Simulation summary

HSE06@PBE predicts that a two-dimensional crystal of SnO (tin monoxide) (biaxial in-plane strain ε = +1.6%) has a conduction band minimum below the vacuum level of 2.77 eV.